Calculated properties

r2SCAN+D3(BJ)-ATM predicts that a 2D form of Mo2S3Se (No. 26) (number of layers: 1) has a cleavage energy of 0.3 J/m².
SOGGA predicts that VNi3 (No. 59) has a density of states within about 0.2 eV of the Fermi level of 0.827 states/eV per atom.
rVV10 gives MoVSeTe3 (No. 12) a volume of 25 Å³ per atom.
DFT (PBEsol) gives Mg3Hf3Zr (No. 176) a lowest optical phonon at the zone centre (negative if imaginary) of 64.67 cm⁻¹.
DFT (r2SCAN) gives Al4N3P (No. 6) a mean electron mass of 0.27 electron masses.
GAM gives a Ti2TaRu3(010) slab (No. 65) (film 13.0 angstroms in thickness) a work function of 4.3 eV.
MACE-MPA-0 (machine-learned potential) gives a neutral B-site vacancy (site 1 of 3) in Al2B5N7 (No. 8) (42-atom cell, chemical potentials of the pure elements) (remark: doubtful: it includes the strain energy of another functional's geometry) a defect formation energy of 5.3 eV.
DFT (PBEsol) gives the (001) surface of PdBiTe (P213) (10.0 Å film) a theoretical band gap of 0.0 eV. Experiment gives bulk PdBiTe (cobaltite type, P213) a band gap of 0 eV (a metal, no gap).
hybrid DFT (HSE06) gives orthorhombic yttrium indium oxide a lattice constant a of 5.780 Å, a lattice constant b of 8.145 Å, a lattice constant c of 5.471 Å, a density of 6.491 g/cm³, a mean distance to the nearest neighbour of 2.162 Å and a shortest distance between two atoms of 2.124 Å.
DFT (r2SCAN) predicts that a sheet of In3GaSe3S has a theoretical widest gap near the Fermi level of 1.971 eV and a theoretical gap between filled and empty levels of 1.971 eV.
r2SCAN+rVV10 gives Hf4Zr4Ir4CoNi3 (P-43m) a net moment of 0.1 μB per atom.
DFT (r2SCAN) gives a MgRu2Ge2(100) slab (No. 139) (film 6.3 angstroms in thickness) a density of states within about 0.2 eV of the Fermi level of 0.462 states/eV per atom.